| Compound | Case | Theory | Nearest-neighbour distance d_NN of Sn (neighbour: S), charge +2 [Å] | Sn displacement from the ideal lattice site, charge state +2 [Å] | Nearest-neighbour distance d_NN of Sn (neighbour: S), charge +1 [Å] | Sn displacement from the ideal lattice site, charge state +1 [Å] | Nearest-neighbour distance d_NN of Sn (neighbour: S), charge 0 [Å] | Sn displacement from the ideal lattice site, charge state 0 [Å] |
|---|---|---|---|---|---|---|---|---|
| zinc-blende ZnS | tin dopant on a zinc site | DD-RSH-CAM | 2.37 | 0.01 | 2.50 | 0.07 | 2.60 | 0.71 |